DFT results

Q: What does r²SCAN give for CuFePt in No. 11?
A: The density of states at the Fermi level is 0.49 per eV per atom.